r²SCAN predicts that BaSrSiO4 (P21/m) has a principal component of the electric field gradient at the barium site of -8.15 ×10²¹ V/m², an asymmetry parameter η of the Ba EFG tensor of 0.05, a Ba NQCC (absolute value) of 46.5 MHz, a highest nuclear quadrupole resonance frequency of barium of 23.3 MHz, a principal component of the electric field gradient at the strontium site of -7.05 ×10²¹ V/m² and an asymmetry parameter η of the Sr EFG tensor of 0.44.
r²SCAN predicts that BaGaRh2 (R-3m, rhombohedral) has a principal component of the electric field gradient at the barium site of -16.8 ×10²¹ V/m², an asymmetry parameter η of the Ba EFG tensor of 0.00, a Ba NQCC (absolute value) of 95.9 MHz, a highest nuclear quadrupole resonance frequency of barium of 47.9 MHz, a principal component of the electric field gradient at the rhodium site of 1.28 ×10²¹ V/m² and an asymmetry parameter η of the Rh EFG tensor of 0.00.